Simulation summary

- Si(111), with one F on each top Si atom, etch step (*Si)3SiF + HF(g) → (*Si)2SiF2 + *SiH (HF breaking the Si-Si back bond), 1.15 nm² cell: r²SCAN+rVV10 zero-point correction to the activation barrier (from the adsorbed state) -0.11 eV, zero-point correction to the transition-state energy (relative to the separated reactants) -0.06 eV, zero-point correction to the adsorption energy before reaction 0.06 eV, zero-point correction to the reaction energy (from the separated reactants to the product) 0.03 eV